When an O atom (bonded to 4 In at 2.17 to 2.36 Å) in amorphous InGaZnO_x (In/Ga/Zn molar ratio 10/1/1) (defect-free, quenched sample 4) is calculated with HSE06 on r2SCAN geometries (remark: such values missed their lab check; a learned potential made the glass), the ¹⁷O quadrupolar coupling constant C_Q is 2.57 MHz.

When slip by 1/2[110] on (001) in InAs (space group F-43m) (between atomic planes 1.53 Å apart) is calculated with DFT-r2SCAN (remark: not checked against measurements), the unstable SFE with out-of-plane relaxation only is 1618 mJ/m², the fraction of the full slip at which the generalized stacking fault energy peaks, relaxed only along the normal is 0.5 and the peak restoring shear stress from the GSFE curve, normal-only relaxation is 13.43 GPa.

When Ti2Cu (space group #139) (r2SCAN structure) is calculated with r2SCAN + Boltzmann transport with a constant relaxation time (remark: this method missed its lab check on Hall coefficients for a constant mean free path), the ordinary R_H at 295 K (H ∥ a, low-field limit, negative if electron-like) is 6.85 ×10⁻¹⁰ m³/C, the low-field ordinary Hall coefficient R_H at 295 K for B ∥ c is 0.811 ×10⁻¹⁰ m³/C and the directional mean of the ordinary Hall coefficient for ω_cτ ≪ 1 at 295 K (R_H < 0 for electrons) is 4.83 ×10⁻¹⁰ m³/C.

When gaseous P(tBu) (name: (tert-butyl)phosphorus) is calculated with ωB97M-V//ωB97X-D3(BJ) (remark: not checked against measurements; unsure, as CCSD(T) disagrees), the adiabatic IE with rearrangement upon ionization is 6.97 eV.

We ran rev-vdW-DF2 on subsurface interstitial N under the Si-terminated ZrSi2(021) surface (axes c < a < b, 1.6 N atoms/nm², most stable site 2.58 to 5.16 Å deep) and found that its N vib. freq. (fixed host, min. of 3 modes) is 322 cm^-1, its N local vibrational mode (LVM) frequency, middle of three, host frozen is 578 cm^-1 and its N local vibrational mode (LVM) frequency, highest of three, host frozen is 708 cm^-1.

When a Cl atom (bonded to Ga of the surface; accepting an H bond from O) of reacted TaCl5 (split into Cl4Ta (on In and O) and Cl (on Ga)) on a-InGaZnO4 with OH coverage of 6.9 nm⁻² (coverage 0.86 per nm²) is calculated with r2SCAN ΔSCF on r2SCAN+rVV10 geometries (remark: not checked against measurements; one small patch, and a learned potential made the glass; the surface is metastable, as it has a lower form; other products may be lower), the chemical shift ΔE_b of the Cl 2p3/2 photoelectron line against its mean position for the different Ta-bonded Cl atoms in TaCl5 vapour is -3.08 eV, the initial-state part of the Cl 2p3/2 shift (relative to Cl bonded to Ta in gaseous TaCl5, the mean over its unlike such atoms) is -2.18 eV and the final-state (screening) part of the Cl 2p3/2 shift (relative to Cl bonded to Ta in gaseous TaCl5, the mean over its unlike such atoms) is -0.90 eV.

We ran transition-state theory on ωB97M-V//r2SCAN+rVV10 on the reaction Si-H* + HfCl4 → Si-Cl* + HfHCl3 on Si0.5Ge0.5(100)-(2×1), with one H on each dimer atom (1.22 nm² cell, gas at 10 Pa) (remark: not checked against measurements; one random arrangement of the alloy) and found that its activation energy from the local Arrhenius slope for gaseous product desorption at 250 °C is 0.60 eV and its lg(k_des/s⁻¹) for gaseous product desorption, T = 250 °C is 11.5.

We ran ωB97X-D3(BJ) on the transition state of the gas-phase silylation ZrF4 + Si2H6 → Zr(SiH3)F3 + SiH3F (singlet path) and found that its Si···F separation in the nascent bond is 1.73 Å and its BO_Mayer(Si–F) of the forming bond is 0.74.

When gaseous SnMe3(NHMe) (name: trimethyl(methylamido)tin) is calculated with ωB97M-V//ωB97X-D3(BJ), the E(cation, optimized) − E(cation, neutral geometry) is -0.67 eV.

We ran r2SCAN+rVV10 on polar o-HfO2 co-doped on the cation sublattice with Al (6.25%) and Nb (6.25%) ((001) film at -2% biaxial strain, one quasi-random Hf28Al2Nb2O64 cell, single domain, axis 1 the long one and 3 along the polarization as counted from fluorite) (remark: not checked against measurements) and found that its elastic constant C44 is 98 GPa, its elastic constant C55 is 101 GPa and its elastic constant C66 is 137 GPa.

When the reaction C (second layer) + Si (top layer) → C (top layer) + Si (second layer) (direct exchange between the top two layers; the two bonded atoms swap places directly, with no adatom or vacancy to help) on clean Si(001)-2×1 at an in-plane strain of +3.0% (2.51 nm² cell) is calculated with RPBE//r2SCAN+rVV10 (remark: not checked against measurements; a bare dimer is flat rather than buckled in some state; on this stretched face a flat dimer may be lower; the surface rearranged as it relaxed), the reaction energy (ΔE_rxn) is -0.63 eV.

When the reaction Ru(C6H6)(chd) → Ru(C6H6)* + chd (Ru(C6H6)(chd) = (benzene)(1,3-cyclohexadiene)ruthenium) at a full inhibitor layer of bis(dimethylamino)dimethylsilane (bound by SiMe2(NMe2)2 + H* → SiC4H12N* + C2H7N; 2.1 per nm²) on amorphous SiO2 with 4.1 OH per nm² (1.45 nm² cell, gas at 10 Pa) is calculated with transition-state theory on optB88-vdW//r2SCAN+rVV10 (remark: not checked against measurements; from a constrained structure, not a true saddle; includes a rearrangement of the surface; one patch of a glass that a learned potential made; the constraint may raise the top; the products lie above the transition state; the slab has a lower form; with estimated vibrations), the log k (base 10, k in s⁻¹) for the surface reaction from the adsorbed state at 250 °C is -19.8.

We ran r2SCAN+rVV10//rev-vdW-DF2 on the reaction RhO(MeCp)* → RhO* + (MeCp)* on Rh(111) (remark: this method puts whole depositions too far uphill; the slab's lower magnetic state isn't used) and found that its reaction energy at infinite separation of the adsorbed species is 0.12 eV.

When a Si vacancy in Mo3Si (space group #223) is calculated with r2SCAN + dilute-defect thermodynamics with r2SCAN vibrations (remark: this method missed its lab check on diffusion in compounds), the lg c_d at thermal equilibrium, 400 °C, stoichiometric material, c_d per lattice site is -22.1, the log10 c_eq (per lattice site) at 400 °C, Mo-rich by 0.2 at.% is -14.6 and the log10 c_eq (per lattice site) at 400 °C, Si-rich by 0.2 at.% is -29.5.

When an interstitial B atom in ordered Hf0.5Zr0.5O2 (space group #2) (an ordered alloy) is calculated with r2SCAN with HSE06 band edges (remark: a lower state may be missing), the highest stable charge state is 3 e and the lowest stable charge state q is -1 e.

We ran LAK on r2SCAN geometries on a Ga atom (bonded to 4 O; to 5 O without the defect; 2.58 Å from the defect) at an O vacancy holding two H (charge +2; as one H on metal and a hydroxyl; the missing O was bonded to 1 In and 2 Ga; nearest metals Ga at 1.8 Å, In at 2.1 Å, Ga at 2.2 Å, In at 3.3 Å and Ga at 3.6 Å) in amorphous In-Ga oxide (In:Ga = 1:2) (remark: such values missed their lab check; a learned potential made the glass; the structure isn't a minimum in HSE06) and found that its NQCC C_Q for Ga-71 is 16.0 MHz.

We ran HISS + transition-state theory with a kT/h prefactor on near-interface oxygen vacancy in a-Al2O3/a-InGa3Zn2O8 (2.3 Å into the amorphous InGa3Zn2O8 from interface 2, total charge +2, reaction: H in the O vacancy + H on a nearby anion → the vacancy + H2) (remark: one path at one site in one model; the H2 is bound to the site; may include a change elsewhere in the stack; more than one step, with one saddle converged; the reactants have a lower arrangement; not checked against measurements) and found that its log10 of the zero-point-energy-corrected forward reaction frequency in Hz (s⁻¹) at 125 °C is -5.4 and its log10 of the zero-point-energy-corrected forward reaction frequency in Hz (s⁻¹) at 400 °C is 2.3.

We ran CCSD(T)//ωB97X-D3(BJ) on the gas-phase dissociation HfMeF2 → HfMeF + F (remark: not checked against measurements; the spin-orbit correction may lower a closed shell slightly too much) and found that its 0 K bond dissociation energy is 6.68 eV.

When wurtzite AlN doped with Si (6.25% of cation sites), charge-compensated by cation vacancies (2.08% of cation sites) ((0001) film at -3% biaxial strain, one quasi-random Al44Si3N48 cell) is calculated with r2SCAN+rVV10 (remark: this method missed its lab check), the basal-plane high-frequency permittivity ε_∞,11, 3 ∥ c is 4.14 and the ε_zz^∞ (z ∥ c) is 4.41.

When HfO2 in the monoclinic P21/c structure with 1.56% O-site vacancies, uncompensated (stress-free, Hf32O63 cell) is calculated with r2SCAN+rVV10 (remark: not checked against measurements), the calculated band gap E_g (counting any defect levels) is 1.99 eV.

When a B-vacancy complex in diamond (C) (charge 0, spin 1/2, about Cs symmetry, nucleus: C with 4 C at 1.51 to 1.56 Å, 1.51 Å from the atom with the most spin, mean of 2 alike) is calculated with DFT-HSE06 (remark: may be spin-contaminated), the A(¹³C) principal value (smallest in magnitude) is -12.2 MHz, the ¹³C hyperfine tensor eigenvalue with the second-largest absolute value is -16.2 MHz, the largest-magnitude principal value of the ¹³C hyperfine tensor is -17.1 MHz and the core-polarization correction to the ¹³C Fermi-contact hyperfine coupling is 1.38 MHz.

We ran r2SCAN molecular dynamics on the N knock-on in AlN (space group #186) (wurtzite structure, bonded to 4 Al, 192-atom cell at 0 K, kicked along [-0.37 1 -0.63 0.32], 20° from pointing at a bonded neighbour, on a line that passes 0.7 Å from the Al atom 1.8 Å ahead, one trajectory after a recoil of 39.1 eV) and found that its primary knock-on atom (PKA) kinetic energy E_k at a simulation time of 26.28 fs is 0.90 eV, its primary knock-on atom (PKA) kinetic energy E_k at a simulation time of 38.49 fs is 0.17 eV, its primary knock-on atom (PKA) kinetic energy E_k at a simulation time of 58.23 fs is 0.28 eV, its primary knock-on atom (PKA) kinetic energy E_k at a simulation time of 88.74 fs is 0.50 eV, its primary knock-on atom (PKA) kinetic energy E_k at a simulation time of 129.55 fs is 0.20 eV and its primary knock-on atom (PKA) kinetic energy E_k at a simulation time of 196.36 fs is 0.51 eV.

When the reaction OH* + HCOOH → O2CH* + H2O on amorphous HfO2 with 6.7 OH per nm² (1.19 nm² cell, gas at 10 Pa) is calculated with transition-state theory on optB88-vdW//r2SCAN+rVV10 (remark: r2SCAN+rVV10 missed its lab check on sticking probabilities; an upper limit; no saddle was found; one patch of a glass that a learned potential made), the log10 of the site-normalized net reaction rate in s⁻¹ at 150 °C, with competing channels neglected is 4.6, the log10 of the site-normalized net reaction rate in s⁻¹ at 250 °C, with competing channels neglected is 4.5, the log10 of the site-normalized net reaction rate in s⁻¹ at 350 °C, with competing channels neglected is 4.5 and the log10 of the site-normalized net reaction rate in s⁻¹ at 450 °C, with competing channels neglected is 4.5.

When the gas-phase reaction MoOF4 + H2 → Mo(O)HF3 + HF is calculated with ωB97M(2)//PBE0-D3(BJ) (remark: not checked against measurements), the ΔH_298K for the reaction is 107.6 kJ/mol.